DFT results

tetragonal ordered In$_{0.4}$Ga$_{0.6}$P$_{0.2}$As$_{0.8}$ in I$\bar{4}$m2, (100)-oriented surface, 6.1 Å thick layer by GGA-PBEsol => specific surface energy 0.69 J m-2
BaSrPt2Sb6 in Amm2, (110) surface, 5.3 Å film by r²SCAN (remark: doubtful: it includes the strain energy of another functional's geometry) => specific surface energy 0.24 J m-2
Ta2O5 in Cmmm, (010) surface, 6.5 Å film by MACE-MPA-0 (machine-learned potential) => specific surface energy 0.70 J m-2
monoclinic HfO$_2$ in P2$_1$/c, (001)-oriented surface, 10.3 Å thick layer by GGA-PBE (remark: doubtful: it includes the strain energy of another functional's geometry) => specific surface energy 1.54 J m-2
monoclinic GeSi$_2$N$_4$ in P2$_1$/m, (010)-oriented surface, 7.4 Å thick layer by LDA => specific surface energy 2.85 J m-2
lithium niobate-type ZnGeO$_3$, (11$\bar{2}$0)-oriented surface, 5.1 Å thick layer by GGA-PBE => specific surface energy 0.87 J m-2
rhombohedral Al$_2$CTe in R3m, (11$\bar{2}$0)-oriented surface, 5.4 Å thick layer by r2SCAN+SOC (remark: doubtful: it includes the strain energy of another functional's geometry) => specific surface energy 0.74 J m-2
monoclinic Ag$_2$Ni$_3$Sn$_2$ in Cm, (010)-oriented surface, 8.0 Å thick layer by GGA-PBEsol => specific surface energy 1.22 J m-2